trivalent silicon defect (bonded to two Si and one O) capped with H near the (001) Si/SiO2 interface, 1.3 Å into the Si from interface 1; r²SCAN (remark: one site in one model; a lower structure may be missing; the same calculation in HSE06 missed its lab check); binding energy Eb (> 0 if bound) with respect to the H interstitial 7.1 Å deep in Si, for EF at the Si VBM 2.36 eV; BE vs. interstitial H at depth 7.1 Å in Si (EF at Si midgap, positive = bound) 2.74 eV; binding energy EB in the n-type limit (EF at the Si CBM, reference: H interstitial 7.1 Å into the Si, positive means bound) 2.76 eV